DFT results

Compound & Space group & Case & Functional & Remark & Result \\
\hline
normal spinel MgAl2O4 & - & uniaxial strain ∥ [111]: -0.75% & DFT-HSE06 & - & calculated minimum vertical band gap 7.215 eV; median optical transition energy E_med 15.14 eV; strain-induced change in total energy 0.669 meV atom⁻¹; uniaxial stress (+ tensile, − compressive) -2.785 GPa \\
Sr4ZnCdSi4O2S12 & P-4 & uniaxial strain ∥ [100]: +3% & DFT-HSE06 & - & calculated minimum vertical band gap 4.393 eV; harmonic mean of the directional hole effective masses 1.809 m₀; strain-induced change in total energy 4.100 meV atom⁻¹; uniaxial stress (+ tensile, − compressive) 1.903 GPa \\
C6H5N3OS & P2_1 & at 6 GPa & HSE06+D3(BJ) & - & calculated minimum vertical band gap 3.256 eV; harmonic mean of the directional hole effective masses 2.652 m₀ \\
CdGa4Sb4Se & R3m & +1.6% (0001) biaxial strain & DFT-HSE06 & - & calculated minimum vertical band gap 0.659 eV; strain-induced change in total energy 4.859 meV atom⁻¹; average in-plane stress (tensile positive) 1.796 GPa \\
TlIrS2 & P6_3/mmc & cell parameters taken from CsIrS2 & DFT-HSE06 & - & calculated minimum vertical band gap 1.650 eV; harmonic mean of the directional hole effective masses 0.643 m₀; G_VRH 23.25 GPa; E_Hill 60.71 GPa; C11 139.8 GPa; C12 34.52 GPa \\
C4H7BrINTe2 & Cc & +2% [001] uniaxial strain, lateral dimensions fixed & r2SCAN-L & doubtful: a control may not isolate what it is meant to, or may not be quite as described & calculated minimum vertical band gap 2.044 eV \\
La2TaNbO8 & C2 & - & PBE0 & - & calculated minimum vertical band gap 6.369 eV \\
NaP3O8 & C2/m & - & GW (G₀W₀@HSE06) & - & calculated minimum vertical band gap 9.017 eV \\